Simulation summary

Task: estimate the HSE06 at r2SCAN's lattice result for a B dopant on a Si site paired with a C dopant on a N site in beta-trisilicon tetranitride (charge +2, C1 symmetry).
Answer: d(C–N) at the defect 1.329 Å and average B–N bond length over 3 bonds to the defect B 1.485 Å